transition-state theory on RPBE//r²SCAN+rVV10 gives the etch step (*O)3SiF + HF(g) + H2O(g) → (*O)2SiF2 + *OH + H2O(g) (HF breaking the Si-O back bond, with H2O as the proton's relay) on α-cristobalite SiO2(101) with 4.9 NH2 per nm² (1.63 nm² cell) (remark: r2SCAN+rVV10 missed its lab check on barriers; a proton is already shared or passed in the adsorbed state; other bonds change too; the surface is metastable, as it has a lower form) a log10 of the rate constant in s⁻¹ for reaction from the adsorbed state at 25 °C of -13.6, a log10 of the rate constant in s⁻¹ for reaction from the adsorbed state at 250 °C of -2.4 and a log10 of the rate constant in s⁻¹ for reaction from the adsorbed state at 600 °C of 3.5.